MgCdSe2 (I-42d); r2SCAN; bulk modulus 50 GPa
MgCdZnS₃ (P6₃mc), (101̄0) surface, slab thickness = 3.4 Å; HSE06; mean distance to the nearest neighbour 2.245 Å; distance between the film's outermost nuclei 3.633 Å; shortest distance between two atoms 2.087 Å
LaNiBi (F4̄3m), (110) surface, slab thickness = 7.0 Å; r2SCAN+rVV10; ionization potential 3.55 eV
iridium (I4/mmm), As(Ir) center, on 1 of 36 sublattice sites; r2SCAN+SOC; substitution energy 1.52 eV
Na6H2ClF3 (Cm); HSE06; mean distance from F to its 6 nearest neighbours 2.406 Å; mean distance from Cl to its 6 nearest neighbours 2.627 Å
CuAu-ordered CuInS2 (P-4m2), Mo substituting for In, 1 in 8; r2SCAN; lattice constant a 3.929 Å; lattice constant c 5.426 Å; mean distance from the doped site to its 4 nearest neighbours 2.328 Å; change in volume per atom -1.279 %
CdGa2HfO6 (P-3m1), (10-10) surface, 5.9 Å film; LDA; computed smallest direct gap 1.638 eV
L12 Fe₃Pt, Ge(Fe) center, on 1 of 24 sublattice sites; HSE06 (remark: doubtful: the cells may differ in a second way, such as a distortion that only some of them made, so their differences needn't come from the stated change); density of states within about 0.4 eV of the Fermi level 0.363 states/eV per atom; spin polarisation near the Fermi level -37.26 %; net spin moment of the cell 75.35 μB; largest spin moment on one atom 3.463 μB
uranyl metaborate (C2/c), 2D slab, 1 layer thick; HSE06+D3(BJ); computed smallest direct gap 4.975 eV; hole mass (harmonic mean over directions) 4.173 m_e
Ti3Nb3GeSi2 (P-62m); MACE-MPA-0 (machine-learned potential); volume 15.8 Å³/atom
Ga₆Sn (P4/nbm), (101) surface, slab thickness = 9.4 Å; HSE06; density of states within about 0.2 eV of the Fermi level 0.371 states/eV per atom
Sn₂Pt₃S₂Se₈ (P3m1), Seᵢ× center, supercell size: 45 atoms, reference: pure elements; LDA (remark: doubtful: it includes the strain energy of another functional's geometry); formation energy 1.17 eV